Simulation summary

Crystal	Space group	System	Method	Remark	Result
rhombohedral lanthanum aluminum oxide	-	biaxially strained by -2% in the (0001) plane	GGA-PBEsol	-	strain energy 12.80 meV/atom; average in-plane stress (tensile positive) -9.460 GPa
Cd₃Se₂Te	Cmc2₁	uniaxial strain ∥ [100]: -1.2%	bond-order (force field)	-	strain energy 0.314 meV/atom; uniaxial stress σ (positive in tension) -0.376 GPa
In₃P₂As	Imm2	uniaxial [100] strain of +4.5%, laterally clamped	GGA-PBE	-	strain energy 15.81 meV/atom; uniaxial stress σ (positive in tension) 3.983 GPa
zinc blende beryllium selenide	F4̄3m	[110]–[001] shear strain: +1.5%	GFN1-xTB (tight binding)	-	strain energy 1.049 meV/atom; shear stress τ 1.316 GPa
BC2P	P2221	-2.4% uniaxial strain along [100]	SevenNet-0 (machine-learned potential)	doubtful: it relaxed to a cell whose proportions differ from the given one's by over 8%	strain energy 3.792 meV/atom; uniaxial stress σ (positive in tension) -6.104 GPa
vacancy-ordered double perovskite Cs₂PdI₆	-	uniaxial strain ∥ [110]: +1%	GGA-PBEsol	-	strain energy 0.065 meV/atom; uniaxial stress σ (positive in tension) 0.090 GPa
ordered CuIn₀.₅Ga₀.₅O₂	P3̄m1	biaxially strained by +2.4% in the (101̄0) plane	DFT-LDA	doubtful: it includes the strain energy of another functional's geometry	strain energy 37.88 meV/atom
Ti2CrN3	P-3m1	+4.5% uniaxial strain along [0001], other dimensions held	SevenNet-0 (machine-learned potential)	-	strain energy 15.21 meV/atom; uniaxial stress σ (positive in tension) 10.78 GPa
GeBi₂Se₂Te₂	-	2D sheet, uniaxial ΔL/L0 = -1% along the in-plane direction orthogonal to a shortest lattice vector	optB88-vdW	-	strain energy 0.539 meV/atom; in-plane uniaxial stress (+ tensile, − compressive) -0.784 N/m
ordered Ge₀.₅Si₀.₅O₂	Cmmm	uniaxial strain ∥ [010]: +2%	GGA-PBE	-	strain energy 4.310 meV/atom; uniaxial stress σ (positive in tension) 7.899 GPa
TiNi₂In	Fm3̄m	biaxially strained by +1.5% in the (001) plane	MACE-MPA-0 (machine-learned potential)	-	strain energy 1.890 meV/atom; average in-plane stress (tensile positive) 1.472 GPa
ordered Ga₀.₂₅Al₀.₇₅N	P4̄3m	biaxially strained by -3% in the (001) plane	MACE-MPA-0 (machine-learned potential)	-	strain energy 17.96 meV/atom; average in-plane stress (tensile positive) -9.125 GPa